Calculated properties

r²SCAN predicts that a Ti–H defect pair (Ti(Si)–H(i)) in beta-silicon nitride (charge 0, Cs symmetry, atom: the defect's H, with 1 N and 1 Ti as neighbours) has a bond angle N-H-Ti of 71 degrees.